First-principles data

Br4 I2 K2 Se1 in I4/m by r2SCAN+rVV10 shifted to the HSE06 gap → long-wavelength index of refraction 2.46, high-frequency dielectric constant 6.07, real part of the complex refractive index at 589 nm 2.93, Δn(λ → ∞) 0.320, Δn at 589 nm 0.742, direct optical absorption onset E_onset at 1 μm⁻¹ 2.44 eV
C4H12B10O4 in P-1 by HSE → theoretical energy gap 6.2 eV
Bi1 Ge1 La4 in C2/c by r²SCAN → average QTAIM atomic volume of La 30.8 Å^3, average QTAIM atomic volume of Ge 29.6 Å^3, average QTAIM atomic volume of Bi 43.8 Å^3
N1 S1 Sc4 Se2 in P2/m by r²SCAN → volume 17 Å³/atom
Nb12AuGa3 in Pmmm by r²SCAN → spin contribution to the total magnetic moment with SOC 0.48 μB per formula unit
LaFe2Ga2B in P4/mmm by r²SCAN → net magnetization 0.0 Bohr magnetons per atom
Co1 Gd5 Sb2 in Pnma by r2SCAN+rVV10 → volume 27 Å³/atom
Ac1 B3 H12 in Fm-3c by r²SCAN → E_f -0.4 eV atom⁻¹
TiVB3 in Cmcm by r²SCAN → Vzz(Ti) 1.40 ×10²¹ V/m², electric field gradient asymmetry η at the titanium nucleus 0.42, Ti quadrupolar coupling constant CQ (absolute value) 8.36 MHz, highest-frequency Ti NQR line 1.76 MHz, Vzz(V) -2.42 ×10²¹ V/m², electric field gradient asymmetry η at the vanadium nucleus 1
magnesium hydroxyfluoride (Mg(OH)F) in Pnma by GW (G0W0 from r2SCAN) → theoretical energy gap 9.2 eV
Au1 Pt4 Sc5 in P4/mmm by r²SCAN → elastic modulus c11 190 GPa, elastic modulus c12 119 GPa, elastic modulus c13 123 GPa, elastic modulus c33 175 GPa, elastic modulus c44 51.6 GPa, elastic modulus c66 51.9 GPa
YScIn2 in Pmmm by r²SCAN → density of states at the Fermi energy 0.55 per eV per atom
Mg2VO3(PO4) in Cm by r²SCAN → elastic modulus c44 82.3 GPa, elastic modulus c55 56.7 GPa, elastic modulus c66 46.0 GPa, elastic modulus c15 18.7 GPa, elastic modulus c25 12.3 GPa, elastic modulus c35 4.7 GPa
NiRh4Zn5 in P4/mmm by r²SCAN → small-sphere absorption in water over the 400–700 nm range 20 μm²/μm³, small-sphere absorption in water over the 700–1350 nm range 6.7 μm²/μm³
Ir1 Nb1 Ni1 Rh1 in Pmmm by r²SCAN → small-sphere absorption in water over the 400–700 nm range 6.5 μm²/μm³, small-sphere absorption in water over the 700–1350 nm range 2.2 μm²/μm³
Cs1 Te8 Y5 in C2/m by r2SCAN+rVV10 → E_f -1.7 eV atom⁻¹